First-principles data

NaCa₂IO₆(0 1 1) (No. 14) (terminated by half a layer of Na over O, from the bulk band edges) was studied in r²SCAN, where its conduction band minimum below the vacuum level equals 1.56 eV.
Within HSE06, the (Na_Ca + Va_Ca) complex in fluorite calcium fluoride (remark: the host may rearrange around Na_Ca–v_Ca(0); the host may rearrange around v_Ca(0)) is found to have an association energy (> 0 is attractive) for neutral defects of 0.99 eV.
Within r²SCAN, the (10-11) surface of Nb6Zn7 (R-3m) (ending in half a plane of Zn over 2 Zn) is found to have a specific surface energy of 2.22 J m-2.
Within RPA+ on HSE06's orbitals, Clᵢ migration in diamond-cubic carbon (1- charge state) (remark: The program warned of excitonic_instability at the lowest form or on the highest hop, so an electronic state may not be the lowest; At the highest saddle the closed shell isn't the lowest electronic state; If the spin changes on the way, to 2 unpaired electrons, the barrier in r2SCAN could be as low as 2.56 eV; If the spin changes on the way, to 2 unpaired electrons, the barrier in HSE06 could be as low as 2.89 eV; HSE06's own value at that k-point differs by 0.39 eV from that with the cell's usual sampling, so the defect's levels disperse or its state differs; not checked against measurements) is found to have a migration energy E_m for 3D transport of 2.89 eV.